formula; space group; system; method; adsorption energy of whole N2 in r2SCAN [eV]
AgCa3Si3; C2/m; (20-1) facet; r²SCAN; -0.27
La6N5F; C2/m; (10-1) facet; r²SCAN; -0.58
InNi2Nd2; Cmmm; (010) facet; r²SCAN; -1.31
TaMoFeCoSi2; Pmn21; (120) surface; r²SCAN; -0.75
V3S4 (trivanadium tetrasulfide); C2/m; (001) facet; r²SCAN; -0.77
YRu4Ge2; P42/mnm; (110) surface; r²SCAN; -0.94
SnIr2Ca2; C2/c; (11-1) facet; r²SCAN; -1.32
TiRu2OsAl2; P-3m1; (11-20) surface; r²SCAN; -1.66